Simulation summary

| formula | symmetry | system | theory | result | observed |
|---|---|---|---|---|---|
| barium scandium oxide (BaScO3) | Pm-3m | - | DFT-LDA | DOS near EF (about ±0.4 eV) 0.996 states/eV per atom | - |
| bismuth nitride (BiN9) | P-1 | neutral Bi vacancy (V_Bi), 40-atom simulation cell | r²SCAN | computed maximum gap around the Fermi energy 2.259 eV; computed HOMO-LUMO energy gap ΔEHL 0.113 eV | - |
| Heusler Co2MnSi | - | - | DFT-LDA | DOS near EF (about ±0.4 eV) 0.491 states/eV per atom; DOS spin polarization near EF 29.76 %; largest single-site spin moment (m_max) 2.966 μ_B | ordered moment 3.6 μB (L21, for Mn) |
| Zn3Al2Se6 | R3 | Cd substituting for Al (site 1 of 2), 1 in 8 | HSE | computed maximum gap around the Fermi energy 2.770 eV; computed HOMO-LUMO energy gap ΔEHL 0.000 eV | - |